First-principles data

Calculations on the Ru-doped Σ5 (310)[001] symmetric tilt grain boundary in bcc W (solute coverage 1.26 atoms/nm²) with r²SCAN (remark: this method missed its lab check) yield a segregation energy from its most stable site in bulk W (negative if bound) (most stable site) of -1.04 eV.